TaTiNbW4Cr (Cm) by GGA-PBEsol -> volume 15.5 Å³/atom
Ru4NiAl5 (C2/m), -3% uniaxial deformation along [010] by PET-MAD-S 1.6 (machine-learned potential) -> volume 12.8 Å³/atom